{"compound": "GaN", "system": "In_{Ga}-Ca_{Ga}, charge 0, spin 1/2, about C1 symmetry, nucleus: Ga with 4 N at 1.92 to 1.95 Å, 1.95 Å from the atom with the most spin", "method": "DD-PBE0 on HSE06 geometries", "remark": "the isotropic part lacks core polarization", "⁶⁹Ga isotropic hyperfine coupling [MHz]": -92.0, "axial hyperfine coupling constant b of ⁶⁹Ga (with A∥ = a + 2b) [MHz]": 1.67}